Q: What does r2SCAN give for Fe5GaIn2 (P4/mmm) (at 5 GPa)?
A: The change in volume is -3.927 %.

Task: estimate the PBEsol result for FeGeMn (P63/mmc) (under an applied pressure of 9 GPa).
Answer: change in volume -3.898 %

Q: What does r2SCAN give for AgCo3NbNi (R3m) (under an applied pressure of 2 GPa)?
A: The change in volume is -1.017 %.

Task: estimate the r2SCAN result for Mn4Ta5W (P4/mmm) (under an applied pressure of 12 GPa).
Answer: change in volume -4.291 %

Task: estimate the PBEsol result for AgCrPd2 (P4/mmm) (under an applied pressure of 8 GPa).
Answer: change in volume -4.296 %

Task: estimate the HSE06+D3 result for WS2 (P-6m2) (at 4.5 GPa).
Answer: change in volume -7.542 %

Q: What does r2SCAN give for Cd3HgZn4Se8 (R3m) (at 3 GPa)?
A: The change in volume is -4.660 %.

Q: What does PBEsol give for MgMnO6Te (P312) (under an applied pressure of 8 GPa) (remark: not the ground state)?
A: The change in volume is -5.468 %.

Task: estimate the r2SCAN result for SrMnSn (P4/nmm) (at 2 GPa).
Answer: change in volume -4.223 %

Task: estimate the HSE06+D3 result for Br4Si (I-43m) (under an applied pressure of 1 GPa) (remark: doubtful: two programs disagree under rev-vdW-DF2).
Answer: change in volume -17.07 %

Q: What does r2SCAN give for MnAu9Cu2 (P4/mmm) (at 10 GPa)?
A: The change in volume is -5.541 %.

Task: estimate the r2SCAN result for HfO6SrTi2 (P4/mmm) (under an applied pressure of 2 GPa).
Answer: change in volume -0.990 %

Task: estimate the r2SCAN result for CoFe2Ni2Pd3 (R3m) (under an applied pressure of 1.5 GPa).
Answer: change in volume -0.778 %

Task: estimate the r2SCAN result for Ga2InN5Sc2 (R3m) (under an applied pressure of 1.5 GPa).
Answer: change in volume -0.682 %

Task: estimate the HSE06 result for AuAgCl6 (P312) (at 1.5 GPa).
Answer: change in volume -5.751 %

Task: estimate the HSE06 result for Ga2SiGeO6 (P31m) (at 9 GPa).
Answer: change in volume -5.542 %